Calculated properties

- α-cristobalite SiO2(101) with 4.9 single silanols per nm², reaction O-MoCl4* + AlHMe2 → O-MoHCl3* + AlMe2Cl (ligand swap with a co-reactant; following O-H* + MoCl5 → O-MoCl4* + HCl; the grafted Mo is bonded to one O of the surface), 1.63 nm² cell: transition-state theory on HSE06-D3(BJ)//r2SCAN+rVV10 with a CCSD(T) cluster correction (remark: not checked against measurements; a lower path may exist; the products lie above the transition state) log10 of the surface reaction rate constant in s⁻¹, starting from the adsorbed state, at 100 °C 11.5, log10 of the surface reaction rate constant in s⁻¹, starting from the adsorbed state, at 200 °C 11.7, log10 of the surface reaction rate constant in s⁻¹, starting from the adsorbed state, at 300 °C 11.8, log10 of the surface reaction rate constant in s⁻¹, starting from the adsorbed state, at 400 °C 11.9